crystal, space group, system, functional, remark, substitution energy [eV]
intermetallic MgLaCuZn, No. 216, "silver-for-magnesium substitution, 1 of 8 replaced", r2SCAN meta-GGA, -, 0.46
SrCu2O2, I41/amd, "Te substituting for Cu, 1 in 12", r2SCAN meta-GGA, -, 0.87
intermetallic LaYAl2, No. 123, "lead-for-aluminum substitution, 1 of 16 replaced", N12, doubtful: it includes the strain energy of another functional's geometry, 0.10
strontium nickel tin arsenide Sr2Ni4SnAs3, No. 115, "lead-for-tin substitution, 1 of 4 replaced", GGA-PBEsol, -, 0.86
Ca4Al6O13, I-43m, "Rh substituting for Al, 1 in 12", WC, doubtful: it includes the strain energy of another functional's geometry, 7.90
intermetallic Sr2Pt4Zn3Ga, No. 21, "aluminum-for-zinc substitution (4-fold site), 1 of 9 replaced", r²SCAN+SOC, doubtful: it includes the strain energy of another functional's geometry, -0.76
Pb3S4SeSn2, No. 5, "copper-for-lead substitution (site 3 of 3), 1 of 15 replaced", GGA-PBEsol, -, 1.37
AuSn3Sb2, I4/mmm, "Mg substituting for Sn (next to 4 Au and 2 Sb), 1 in 15", rev-vdW-DF2, doubtful: it includes the strain energy of another functional's geometry, -0.27